Computed values

PET-OMat-S+D3(BJ) (machine-learned potential) run on PtNa₂S₂ (Immm) finished: average volume per atom = 19.1 Å³/atom
PET-MAD-S 1.6 (machine-learned potential) run on Ga₁₀Ru₄CaSr (C2/m) finished: average volume per atom = 18.4 Å³/atom
PBEsol run on Cu2ZnGa2Se4S (Cm) finished: average volume per atom = 21.0 Å³/atom
HSE06 run on ZnSr₂SbP (Ima2) finished: average volume per atom = 28.7 Å³/atom
PBEsol run on Ag9Cu (P4/m) finished: average volume per atom = 16.2 Å³/atom
PBEsol run on ZnPt₂Si₂ (C2/m) finished: average volume per atom = 15.9 Å³/atom
r2SCAN run on Co₃Mo₄ (P6/mmm) finished: average volume per atom = 13.1 Å³/atom
r2SCAN+D3(BJ) run on TaSn₂TiS₈ (P2/m) finished: average volume per atom = 21.6 Å³/atom
rev-vdW-DF2 run on MnRhSe₄ (P2/m) finished: average volume per atom = 19.7 Å³/atom
r2SCAN run on Pt₂CoFeO₆ (Cmmm) finished: average volume per atom = 10.7 Å³/atom
SOGGA11 run on zinc-blende aluminum phosphide (F4̄3m) finished: average volume per atom = 20.4 Å³/atom
r2SCAN run on SnPbZn₂K₄ (Amm2) finished: average volume per atom = 35.6 Å³/atom
LAK run on Ca₄SrBaP₂Sb₂ (I4mm) finished: average volume per atom = 37.6 Å³/atom
CHGNet 0.3.0 (machine-learned potential) run on VZnO₃ (Cmcm) finished: average volume per atom = 14.7 Å³/atom
PBEsol run on In₃YBi₄O₁₂ (P1) finished: average volume per atom = 14.2 Å³/atom
PBEsol run on HfAgCuP₂ (Cm) finished: average volume per atom = 16.5 Å³/atom
N12 run on Sn₄Co (Ccce) finished: average volume per atom = 21.3 Å³/atom
r2SCAN run on V5Cr4Zn (P4/mmm) finished: average volume per atom = 12.5 Å³/atom
r2SCAN run on SnMoW (I4/mmm) finished: average volume per atom = 18.7 Å³/atom
PET-OMat-S (machine-learned potential) run on Cd₃Se₂S (F222) finished: average volume per atom = 28.6 Å³/atom
PBEsol run on Nb₅Ta₇Li₄O₃₂ (P1) finished: average volume per atom = 11.4 Å³/atom
PET-OMat-S (machine-learned potential) run on Ni3Pd3AgBi (Amm2) finished: average volume per atom = 15.0 Å³/atom
PET-OMat-S (machine-learned potential) run on Cr6RuPd (Pm-3) finished: average volume per atom = 12.5 Å³/atom
PBEsol run on Al₅Ni₂Pt₂Ru (P4mm) finished: average volume per atom = 13.1 Å³/atom
r2SCAN run on GaIn₆B₃P₄As₆ (C2) finished: average volume per atom = 21.9 Å³/atom
r2SCAN+D3(BJ)+SOC run on Ag₂Nb (P6/mmm) finished: average volume per atom = 16.8 Å³/atom
r2SCAN run on AlFeLa₂C (P4/mmm) finished: average volume per atom = 22.2 Å³/atom
PET-OMat-S (machine-learned potential) run on InGa4P2N2Sb (Imm2) finished: average volume per atom = 18.9 Å³/atom
SevenNet-l3i5 (machine-learned potential) run on Al₃IrCo₃Ag (P4mm) finished: average volume per atom = 13.7 Å³/atom
PBEsol run on InTi₄N₂Se (Amm2) finished: average volume per atom = 13.4 Å³/atom
PET-OMat-S+D3(BJ) (machine-learned potential) run on NaK₂P (Cmcm) finished: average volume per atom = 29.2 Å³/atom
HSE06 run on Ni₂TiHfSi₂ (Cm) finished: average volume per atom = 14.9 Å³/atom